DFT results

DFT-PBEsol predicts that a (001)-oriented surface of Ti4C2O (C2/m) (t_film = 9.2 Å) has a surface energy per unit area of 2.42 J m⁻². DFT-HSE06 predicts that a (001)-oriented surface of BaNiSn (P2_13) (t_film = 13.7 Å) has a calculated bandgap energy of 0.00 eV. DFT (LDA) gives the (100) surface of LuCo2Ge2 (I4/mmm) (7.7 Å film) (remark: doubtful: it includes the strain energy of another functional's geometry) a surface energy per unit area of 2.14 J m⁻². r²SCAN+rVV10 gives a (100)-oriented surface of SrAg2GeSi (I4mm) (t_film = 4.4 Å) a mean density of states in a window of roughly ±0.2 eV centred on EF of 0.596 states/eV per atom. optB88-vdW gives the neutral Ag vacancy in AgCu2VSe4 (P-42m) (supercell size: 32 atoms, reference: pure elements) (remark: doubtful: it includes the strain energy of another functional's geometry) a defect formation enthalpy ΔHf of 0.35 eV. r²SCAN+rVV10 gives a Hg atom occupying a Zn lattice site (site 1 of 2) in Mg2CdZn2O5 (Imm2) (1 of 10 replaced) (remark: doubtful: it includes the strain energy of another functional's geometry) a substitution energy of 2.83 eV. DFT-r2SCAN gives Ga substituting for Al (site 4 of 5) in Ag2Cu5Al5 (P3m1) (20% Ga) an a of 2.782 Å, a c-axis length of 25.52 Å, a doped-site bond distance d_avg, averaged over the 12 nearest neighbours of 2.749 Å and a volumetric strain based on volume per atom of 0.453 %. DFT-r2SCAN predicts that a P atom occupying a Si lattice site (site 2 of 3) in a sheet of Ge2Si3C5 (1 of 12 replaced) has a mean density of states in a window of roughly ±0.4 eV centred on EF of 0.102 states/eV per atom. DFT-PBEsol gives a neutral N interstitial defect in Ag3Ga2Al6 (R-3m) (simulation box of 44 atoms) a mean density of states in a window of roughly ±0.4 eV centred on EF of 0.313 states/eV per atom. DFT-r2SCAN predicts that In substituting for Ge in Pt3Ge2Si2 (P-1) (1 in 10) has a mean density of states in a window of roughly ±0.4 eV centred on EF of 0.294 states/eV per atom. TM gives TaWMo2 (Immm) (remark: doubtful: it includes the strain energy of another functional's geometry) a formation energy per atom of -0.10 eV atom⁻¹. HSE03 gives Sr2Ir4AlGe3 (P-4m2) a mean density of states in a window of roughly ±0.4 eV centred on EF of 0.363 states/eV per atom.